Simulation summary

A surface Al atom (bonded to 3 N, and to Cl of the adsorbate; 1.7 Å below the adsorbate-free surface's top heavy atom) beside reacted SiMe3Cl (split into C3H9Si (on F) and Cl (on Al)) on AlN(0001) surface with three F atoms per four surface Al atoms (adsorption density 1.00 nm⁻²) was studied in r²SCAN ΔSCF on r²SCAN+rVV10 geometries (remark: its lab check passed, but had no case like this; the slab has an unscreened polarization field; other products may be lower), where its final-state (screening) part of the Al 2p3/2 shift (relative to the substrate's own line) equals 0.13 eV.